formula & symmetry & case & functional & remark & ΔP$_{min}$, lowest principal value of the transition-state elastic dipole tensor less the orientational average of the ground-state one (P > 0 for expansion) [eV] & intermediate principal component of the activation elastic dipole, saddle point minus orientation-averaged ground state (positive if it expands the crystal) [eV] & largest principal value of the saddle-point elastic dipole tensor relative to the orientationally averaged ground-state dipole tensor (positive for lattice expansion) [eV] \\
\hline
C54 TiSi2 & Fddd & H migration by the interstitial mechanism, path: the lowest for long-range travel along one line & r²SCAN & a rival form or path lies close; not checked against measurements & -1.1 & -0.8 & 4.1 \\